Simulation summary

| compound | space group | system | functional | D(E) averaged from about 0.4 eV below to about 0.4 eV above E$_{F}$ [states/eV per atom] |
|---|---|---|---|---|
| Y$_{2}$CH$_{2}$ | P$\bar{3}$m1 | N$_{C}$, substituted fraction x = 1/6 | vdW-DF-C09 | 0.189 |
| ordered W$_{0.125}$Mo$_{0.875}$N | Pmm2 | - | DFT-PBEsol | 0.404 |